CuScY [I4mm, tetragonal], neutral Y_Sc, pure-element reservoirs, 27-atom supercell / N12 (remark: doubtful: it includes the strain energy of another functional's geometry) / energy of formation: -0.03 eV